crystal, system, method, remark, result
5-layer stack of WSe2 in AbA CaC AbA BcB CaC stacking, "sites lettered from the bottom, anions in capitals", LDA, not checked against measurements, valence band maximum relative to the vacuum above -5.162 eV; conduction band minimum relative to the vacuum above -4.219 eV
a parallel bilayer of BN in Ab Bc stacking, "at -2% biaxial strain, sites lettered from the bottom, anions in capitals", LDA, not checked against measurements, valence band maximum relative to the vacuum above -5.910 eV; conduction band minimum relative to the vacuum above -1.471 eV
parallel-stacked bilayer MoS₂ in AbA BcB registry, "under a vertical pressure of 1 GPa, sites lettered from the bottom, anions in capitals", LDA, not checked against measurements, valence band maximum relative to the vacuum above -5.556 eV; conduction band minimum relative to the vacuum above -4.496 eV
4-layer MoSe₂ slab with stacking order AbA-CaC-AbA-BcB, "sites lettered from the bottom, anions in capitals", rev-vdW-DF2, not checked against measurements, valence band maximum relative to the vacuum above -5.301 eV; conduction band minimum relative to the vacuum above -4.362 eV
WSe₂/In₂S₃ heterobilayer with polar α-In₂Se₃-type In₂S₃, "2×2 on √3×√3 cells, rotated by 30°, the polar layer strained to fit, the polar layer's dipole towards WSe2, which lies on its fourfold side", rev-vdW-DF2 with spin-orbit coupling, not checked against measurements, valence band maximum relative to the vacuum above (at K in the supercell's folded zone) -5.089 eV; share of the valence band maximum on layer 1 from the bottom 0.00 %; share of the valence band maximum on layer 2 from the bottom 100 %; conduction band minimum relative to the vacuum above (at Γ in the supercell's folded zone) -4.299 eV; share of the conduction band minimum on layer 1 from the bottom 90 %; share of the conduction band minimum on layer 2 from the bottom 10 %
bilayer H-MoTe₂ at 0° twist with the stacking sequence AbA BcB, "under a vertical pressure of 1 GPa, sites lettered from the bottom, anions in capitals", HSE06 on r2SCAN+rVV10 geometries, not checked against measurements, valence band maximum relative to the vacuum above (at Γ) -5.155 eV; share of the valence band maximum on layer 1 from the bottom 47 %; share of the valence band maximum on layer 2 from the bottom 53 %; conduction band minimum relative to the vacuum above (at K) -3.772 eV; share of the conduction band minimum on layer 1 from the bottom 100 %; share of the conduction band minimum on layer 2 from the bottom 0.00 %
single WSe₂ layer in the AcA position atop an AbA CaC-stacked MoSe₂ homobilayer, "sites lettered from the bottom, anions in capitals, strained to a common lattice", rev-vdW-DF2, not checked against measurements, valence band maximum relative to the vacuum above -5.204 eV; conduction band minimum relative to the vacuum above -4.164 eV
a bilayer of MoSSe (S-Mo-Se from the bottom) in AbA BcB stacking, "sites lettered from the bottom, anions in capitals", LDA, not checked against measurements, valence band maximum relative to the vacuum above -4.761 eV; conduction band minimum relative to the vacuum above -3.845 eV
AbA/BcB/CaC-stacked 3-layer WS₂, "sites lettered from the bottom, anions in capitals", rev-vdW-DF2 with spin-orbit coupling, not checked against measurements, valence band maximum relative to the vacuum above (at Γ) -5.478 eV; share of the valence band maximum on layer 1 from the bottom 15 %; share of the valence band maximum on layer 2 from the bottom 57 %; share of the valence band maximum on layer 3 from the bottom 27 %; conduction band minimum relative to the vacuum above (at 0.53 of the way from Γ to K) -4.405 eV; share of the conduction band minimum on layer 1 from the bottom 43 %
MoS₂/Ga₂S₃ heterobilayer with polar α-In₂Se₃-type Ga₂S₃, "2×2 on √3×√3 cells, rotated by 30°, the polar layer strained to fit, the polar layer's dipole towards MoS2, which lies on its fourfold side", rev-vdW-DF2 with spin-orbit coupling, not checked against measurements, valence band maximum relative to the vacuum above (at 0.47 of the way from Γ to K in the supercell's folded zone) -5.735 eV; share of the valence band maximum on layer 1 from the bottom 100 %; share of the valence band maximum on layer 2 from the bottom 0.00 %; conduction band minimum relative to the vacuum above (at K in the supercell's folded zone) -4.413 eV; share of the conduction band minimum on layer 1 from the bottom 0.00 %; share of the conduction band minimum on layer 2 from the bottom 100 %
6-layer stack of InSe in AbbA BccB AbbA BccB AbbA BccB stacking, "sites lettered from the bottom, anions in capitals", rev-vdW-DF2, not checked against measurements, valence band maximum relative to the vacuum above -5.558 eV; conduction band minimum relative to the vacuum above -5.092 eV
"Ga₂Se₃ (monolayer, structure type α-In₂Se₃)", "at +2% biaxial strain, relaxed from a polar start, fourfold metal below and sixfold above", LDA, not checked against measurements, valence band maximum relative to the vacuum above -6.323 eV; conduction band minimum relative to the vacuum above -5.462 eV
monolayer HfS2 on a polar monolayer of α-In2Se3-type Ga2S3, "1×1 on 1×1 cells, the polar layer strained to fit, the polar layer's dipole towards HfS2, which lies on its fourfold side", optB86b-vdW, not checked against measurements, valence band maximum relative to the vacuum above -5.549 eV; conduction band minimum relative to the vacuum above -5.321 eV